{"compound": "ScMg12", "space_group": "I4/mmm", "method": "r2SCAN", "optical reflectivity R at 450 nm [%]": 82, "optical reflectivity R at 550 nm [%]": 81, "optical reflectivity R at 633 nm [%]": 79, "optical reflectivity R at 650 nm [%]": 79}
{"compound": "Mg2Rh2B", "space_group": "Cmmm", "method": "r2SCAN", "Vzz at the B nucleus [×10²¹ V/m²]": 1.78, "asymmetry parameter of the electric field gradient at B": 0.24, "magnitude of e²qQ/h at the B site [MHz]": 1.75, "highest zero-field quadrupole resonance frequency of the B nuclei [MHz]": 0.883}
{"compound": "Y3Ga5S12", "space_group": "Ia-3d", "method": "r2SCAN", "ΔHf [eV per atom]": -1.37}
{"compound": "cesium tin iodide (CsSnI3)", "space_group": "P4/mbm", "method": "HSE06", "calculated band gap [eV]": 0.71}
{"compound": "Cs2KIn3F12", "space_group": "R-3m", "method": "r2SCAN + spin-orbit coupling", "valence-band spin splitting [meV]": 0.00, "valence-band spin-splitting strength αv [eV Å]": 0.00, "conduction-electron spin splitting [meV]": 0.00, "CB spin-splitting coefficient α [eV Å]": 0.00}
{"compound": "Pd7Bi2Te2", "space_group": "C2/m", "method": "r2SCAN", "D(EF) [per eV per atom]": 0.27}
{"compound": "IrAgBi6", "space_group": "C2/m", "method": "r2SCAN+rVV10", "number of electrons in occupied 6p states per Bi atom": 3.2, "centroid of the occupied Bi 6p PDOS (EF = 0) [eV]": -2.87}
{"compound": "CuMnIn4S8", "space_group": "R3m", "method": "r2SCAN", "mean atomic volume [Å3/atom]": 21.3}
{"compound": "LiMg2Pt5", "space_group": "I4/mmm", "method": "r2SCAN", "Li–Pt nearest-neighbor distance [Å]": 2.75, "Mg–Pt nearest-neighbor distance [Å]": 2.75, "minimum Pt–Pt interatomic distance [Å]": 2.75}
{"compound": "TiTe5", "space_group": "Cmcm", "method": "r2SCAN+rVV10", "density of states at the Fermi level with spin-orbit coupling [per eV per atom]": 0.10}
{"compound": "Sc6Rh5Pt", "space_group": "Cmmm", "method": "r2SCAN", "D(EF) [per eV per atom]": 0.43}
{"compound": "Cu2ZrTeSeS", "space_group": "C2/m", "method": "r2SCAN shifted to the HSE06 gap", "calculated excess of the optical onset over the energy gap [eV]": 0.28, "lowest photon energy with direct absorption coefficient α_dir ≥ 10 μm⁻¹ [eV]": 1.73, "direct optical absorption coefficient α at λ = 589 nm [per μm]": 15, "limiting efficiency of a 0.5-micrometre-thick solar cell based on the direct absorption spectrum [%]": 13.8}